water attack on the SiN_x model cluster SiF3-N(SiH3)2 in the aqueous phase with rupture of the Si–N bond, in neat water with 6 additional explicit waters, associative route | LC-ωPBE-D3(BJ)/SMD//B3LYP-D4 (remark: this method missed its lab check; the change with temperature is unreliable; the vibrations don't confirm a saddle; ωB97M-V's Si-N barriers are far below those from measured etch rates) | log10 of the Eyring rate per bond in s⁻¹ (80 °C, in pure water) 6.0 | log10 of the Eyring rate per bond in s⁻¹ (160 °C, in pure water) 5.7
acid (H3O⁺) hydrolysis of the Sn–O bond of the Sn silicate cluster model SnF3–OSi(OH)3 in water, with 3 extra water molecules treated explicitly, 1 mol L⁻¹ etchant, via hydrolysis | r2SCAN-D4/SMD//B3LYP-D4 (remark: this method missed its lab check; the change with temperature is unreliable; the metal has fewer neighbors than in many solids, so may react far more easily than its film; the metal may hold too few waters; ωB97M-V's barriers on metals are below measured ones; forms with a further bridge, which can be much lower, were left out) | log10 of the Eyring rate per bond in s⁻¹ (80 °C, 1 mol/L of etchant) 5.4 | log10 of the Eyring rate per bond in s⁻¹ (160 °C, 1 mol/L of etchant) 6.9
regular Si-O bond near the interface of orthorhombic HfO2(100) on amorphous SiO2, 0.6 Å into the amorphous SiO2 from interface 1, total charge 0, reaction: among the atoms of Si-O + H2O, a step that breaks Hf-O, Hf-O and O-H and forms Hf-O and O-H | HISS + transition-state theory with a kT/h prefactor (remark: one path at one site in one model; a more direct path may be much lower; not checked against measurements) | log10 of the zero-point-corrected forward rate per second (at 125 °C) -10.9 | log10 of the zero-point-corrected forward rate per second (at 400 °C) -0.9 | log10 of the zero-point-corrected reverse rate per second (at 125 °C) 8.5 | log10 of the zero-point-corrected reverse rate per second (at 400 °C) 10.5
amorphous In-Zn oxide (In:Zn = 5:1), In atom (bonded to 5 O; 3.90 Å from the defect) at an O vacancy holding two H (charge 0; as two H on metals; the missing O was bonded to 3 In; nearest metals In at 2.0 Å, In at 2.1 Å, In at 2.2 Å, In at 3.3 Å and Zn at 3.3 Å) | HSE06 on r2SCAN geometries (remark: such values missed their lab check, which had only other elements; a learned potential made the glass) | quadrupole coupling C_Q of ¹¹⁵In 251 MHz
3C-SiC (#216), C-on-Si antisite adjacent to an O-for-C substitution, 3C polytype, charge +1, spin 1/2, about C3v symmetry, nucleus: C with 4 Si at 1.88 to 1.89 Å, 4.4 Å from the atom with the most spin, mean of 3 alike | r2SCAN on HSE06 geometries | net spin on the atom (in its Voronoi cell) 0.013 electrons
C2H5 on Cp-precovered Ru(0001) (1.9 Cp/nm²), 1.59 nm² surface supercell | RPBE//rev-vdW-DF2 (remark: the same calculation in rev-vdW-DF2 missed its lab check on clean surfaces) | formation energy (against CH4(g) and H2(g)) 1.98 eV
zinc-blende GaAs (F-43m), interstitial Ta, charge +1, spin 1, about C3v symmetry, nucleus: As with 4 Ga at 2.38 to 2.46 Å, 5.08 Å from the atom with the most spin, mean of 3 alike | PBEsol on HSE06 geometries (remark: the isotropic part lacks core polarization; in a test radical the isotropic part was over 25% off the all-electron value) | isotropic ⁷⁵As hyperfine coupling a 24.0 MHz | axial ⁷⁵As hyperfine coupling b (A∥ = a + 2b) 1.78 MHz
a Si vacancy near the interface of SiO2 on Si0.75Ge0.25(110) strained to Si, 8.5 Å into the Si0.75Ge0.25 from interface 2, at a site bonded to 1 Ge + 3 Si, Fermi level at the VBM of Si0.75Ge0.25, against Si | HISS (remark: one site in one model; not checked against measurements) | formation energy (charge -1) 4.91 eV
Ba- and Mo-codoped o-HfO2 (Pca2₁), Ba at 3.12% and Mo at 3.12% of the cation sublattice, zero stress, single Hf30BaMoO64 SQS, single domain, axis 1 ∥ long axis, axis 3 ∥ P (fluorite reference) | DFT (PBEsol) (remark: not checked against measurements) | piezoelectric constant e31 -2.44 C/m² | piezoelectric constant e32 -1.57 C/m² | piezoelectric constant e15 -0.29 C/m² | piezoelectric constant e24 0.78 C/m²
β-Si3N4(0001) with 6.0 NH2 and 6.0 NH per nm², C atom (in a molecule with no bond to the surface; bonded to 2 H, N and C) of intact adsorbed (3-aminopropyl)triethoxysilane, coverage 0.67 per nm² | HSE06 ΔSCF on r2SCAN+rVV10 geometries (remark: its lab check passed, but had no case like this) | core-level C 1s binding energy (from the vacuum level of the adsorbate-free surface, calibrated to one measured line) 290.01 eV
BiSbTe3 (#10), Mo-for-Bi substitution, ordered alloy, chemical potentials referenced to the elemental phases | r2SCAN+rVV10 with HSE06 band edges (remark: an unsure finite-size correction; not checked against measurements) | formation energy with Fermi level in mid gap 0.79 eV | most stable charge with Fermi level in mid gap 0.00 e
AuAl2 (#225), Br interstitial, ground-state interstitial configuration, 4 Al + 1 Au nearest neighbours of Br, Au host atoms displaced from ideal positions, μ_Br from Br2 gas | RPBE on rescaled r2SCAN geometries (remark: not checked against measurements; the lowest interstitial has a host atom off its site, which may take a high barrier to reach; in the undisturbed crystal it would dissolve less, bind to vacancies much more strongly and perhaps move faster) | solution energy (without zero-point energy) 3.17 eV | solution energy (with zero-point energy from r2SCAN) 3.18 eV
cubic Y2O3 (Ia-3), Zr on Y's site next to Zr on Y's site, in its lowest form at each charge | HSE06 hybrid DFT (remark: the pair may not be bound; not checked against measurements) | lowest principal value of the elastic dipole (positive if it expands the crystal) (charge +2, Fermi level at the valence band top) -14.6 eV | middle principal value of the elastic dipole (positive if it expands the crystal) (charge +2, Fermi level at the valence band top) -12.9 eV | highest principal value of the elastic dipole (positive if it expands the crystal) (charge +2, Fermi level at the valence band top) -11.4 eV
bare Ta(110) surface, ordered monolayer of the thiol C7H8S (R-SH → RS* + ½ H2, R = benzyl), packing density 4.35 molecules/nm², 2 per supercell | r2SCAN+rVV10 on rev-vdW-DF2 geometries (remark: this kind of calculation missed its lab check; such changes were mostly too negative; a packing with broken molecules is lower, so the layer may not last) | change in work function on coating -2.07 eV
amorphous In-Ga-Zn-O (In:Ga:Zn = 2:1:2), O atom (bonded to 2 In, 1 Ga and 1 Zn; 2.96 Å from the defect) at interstitial H (charge +1; as a hydroxyl; nearest metals In at 2.5 Å, In at 2.5 Å, In at 2.7 Å, Zn at 3.0 Å and In at 3.3 Å) | r2SCAN meta-GGA (remark: such values missed their lab check; a learned potential made the glass) | quadrupole coupling C_Q of ¹⁷O 3.70 MHz | field-gradient asymmetry η 0.74
bare, unpassivated (101) surface of the anatase polymorph of TiO2, surface Ti atom (bonded to 5 O, and to O of the adsorbate; 0.7 Å below the adsorbate-free surface's top heavy atom) beside intact adsorbed acetone, surface concentration Γ = 0.86 nm⁻² | r2SCAN ΔSCF on r2SCAN+rVV10 geometries (remark: less sure for a transition metal in a compound) | core-level Ti 2p3/2 binding-energy shift (relative to the substrate's own line) 0.07 eV | initial-state part of the Ti 2p3/2 shift (relative to the substrate's own line) -0.11 eV | final-state (screening) part of the Ti 2p3/2 shift (relative to the substrate's own line) 0.18 eV
hydroxylated α-Al2O3(0001), with 15.3 bridging OH per nm², surface O atom (bonded to 2 Al, and to Al of the adsorbate; accepting an H bond from O; 0.1 Å above the adsorbate-free surface's top heavy atom) beside the adsorbed product of the step O-H* + AlH3(NEtMe2) → O-AlH2(NEtMe2)* + H2, coverage 0.73 per nm² | r2SCAN on r2SCAN+rVV10 geometries (remark: the product may have lower forms) | Bader charge of O (ground state) -1.64 e | Bader charge of O (with the core hole, counting its charge) -0.93 e
the reaction SiF* → F* + Si* on Co/Si-terminated CoSi2(110) | rev-vdW-DF2 (remark: not checked against measurements) | reaction energy (each species adsorbed separately) 0.59 eV
reaction Ir(EtCp)(CO)2* → Ir(EtCp)(CO)* + CO* on Ir(111) precovered with 7.4 O per nm², 1.61 nm² surface supercell | rev-vdW-DF2 (remark: this method missed its lab check on clean surfaces' barriers; the saddle has no imaginary mode on a rigid slab; it binds differently on the clean surface) | energy of the transition state less that on the clean surface, both relative to the gas 1.93 eV
gas-phase ligand exchange WH2Cp2 + SiH2I2 → WHCp2I + SiH3I | ωB97M-V//ωB97X-D3(BJ) | Eckart tunneling factor at the highest transition state (100 °C) 1 | Eckart tunneling factor at the highest transition state (200 °C) 1 | Eckart tunneling factor at the highest transition state (300 °C) 1 | Eckart tunneling factor at the highest transition state (400 °C) 1
HfZrO4 (Pc), La on Hf's site next to Ti on Hf's site, an ordered alloy, in its lowest form at each charge | HSE06 hybrid DFT (remark: the pair may not be bound; its two charges lie on unlike sites or axes; not checked against measurements) | transition level above valence band (-2/-3) 5.26 eV | pressure coefficient of the transition level's height above the valence band (-2/-3) 26 meV/GPa | pressure coefficient of the transition level's depth below the conduction band (-2/-3) -15 meV/GPa
hydroxylated monoclinic HfO2(-111) slab carrying 2.3 terminal OH groups, 2.3 bridging OH groups and 2.3 H2O molecules per square nanometer of surface, surface Hf atom (bonded to 6 O, and to O of the adsorbate; 1.9 Å below the adsorbate-free surface's top heavy atom) beside reacted acetylacetone (enol) (split into C5H7O2 (on Hf) and H (on O)), surface concentration Γ = 0.76 nm⁻² | r2SCAN on r2SCAN+rVV10 geometries (remark: other products may be lower) | Bader charge of Hf (ground state) 2.68 e | Bader charge of Hf (with the core hole, counting its charge) 2.83 e
amorphous SiBCN with 8% H (modelled as Si28B24N54C8H10), reaction Si-C + CH3OH → Si-OCH3 + H-C of one molecule with one Si-C bond, at one 1.77 Å bond picked for a low product, with the attacked Si bonded to 2 N and 1 C, and the leaving C to 1 B and 2 Si at angles of 110° and 117° to the bond | PBE0-D3(BJ) on r2SCAN+rVV10 geometries (remark: the same calculation in r2SCAN+rVV10 missed its lab check on reaction energies; the glass is a bond-switching model; other bonds change too; this glass's gap and easiest reactions may be those of defects; the molecule splits at another bond first; the attacked bond doesn't fully break) | reaction energy (from the free gas and the empty glass, negative if favourable) -3.10 eV
tetragonal BaTiO3 (P4mm), K on Ti's site, with the pure elements as reservoirs | rev-vdW-DF2 with HSE06 band edges (remark: the perfect host is probably unstable at 0 K; not checked against measurements) | formation energy with Fermi level in mid gap 8.68 eV | most stable charge with Fermi level in mid gap -3 e
missing O atom near the interface of SiO2 on a relaxed Si0.25Ge0.75(001) substrate, 5.4 Å into the amorphous SiO2 from interface 1, total charge 0, reaction: Si-Si + H2 → Si-H + H-Si | HISS + transition-state theory with a kT/h prefactor (remark: one path at one site in one model; not checked against measurements) | log10 of the zero-point-corrected forward rate per second (at 125 °C) -16.9 | log10 of the zero-point-corrected forward rate per second (at 400 °C) -4.5 | log10 of the zero-point-corrected reverse rate per second (at 125 °C) -31.1 | log10 of the zero-point-corrected reverse rate per second (at 400 °C) -12.9
Sn_i in a-SiCN:H ([H] = 21 at.%), defect charge +4, E_F at mid-gap, mean over cells (lowest-energy site in each) | r2SCAN meta-GGA (remark: not checked against measurements; the glass is a bond-switching model; charge or spin leaves the guest in some cells; the guest binds to a flaw of the glass in some cells) | solution energy (against bulk Sn) 5.41 eV | solution energy (against a free Sn atom) 2.28 eV
reaction Al(C2H5)2(Cp)* → Al(C2H5)(Cp)* + C2H5* on Al/Cu-terminated η2-CuAl(001) (axes b < c < a) | r2SCAN+rVV10//rev-vdW-DF2 (remark: the same calculation in rev-vdW-DF2 missed its lab check; an adsorbate's ring lies on the surface, and has nearly left its metal) | activation barrier from the adsorbed reactant 0.19 eV
bare Al(111), O atom (bonded to 3 Al of the surface) of reacted CO2 (split into O (on Al) and CO (on Al)), coverage 0.91 per nm² | r2SCAN ΔSCF on r2SCAN+rVV10 geometries (remark: its lab check passed, but had no case like this; other products may be lower) | core-level O 1s binding energy (from the Fermi level, calibrated to one measured line) 530.89 eV
gaseous GeF4(NH3), name: amminetetrafluorogermanium | binary-encounter-Bethe (BEB) theory on G0W0 levels//ωB97X-D3(BJ) (remark: not checked against measurements) | electron energy at the peak of the ionization cross section 106 eV
wurtzite GaN (P63mc), Nb on Ga's site, charge 0, spin 1, about C3v symmetry, nucleus: Nb with 4 N at 2.06 to 2.16 Å, part of the defect and with the most spin | DD-PBE0 on HSE06 geometries (remark: not checked against measurements) | quadrupole coupling eQVzz/h of ⁹³Nb -12.5 MHz
wurtzite AlN (#186), Ge-for-Al substitution adjacent to a Mg-for-Al substitution, charge +1, spin 1/2, about Cs symmetry, nucleus: N with 4 Al at 1.88 to 1.90 Å, 2.9 Å from the atom with the most spin | PBEsol on HSE06 geometries | isotropic ¹⁴N hyperfine coupling a 1.38 MHz | axial ¹⁴N hyperfine coupling b (A∥ = a + 2b) 3.11 MHz | quadrupole coupling eQVzz/h of ¹⁴N 0.35 MHz | net spin on the atom (in its Voronoi cell) 0.059 electrons
CH3CHOH on O-precovered Mo(110) (10.7 O/nm²), 1.12 nm² surface supercell | optB88-vdW//rev-vdW-DF2 (remark: the same calculation in rev-vdW-DF2 missed its lab check on clean surfaces; the layer has a lower arrangement that the search missed) | formation energy (against CH4(g), H2O(g) and H2(g)) 1.07 eV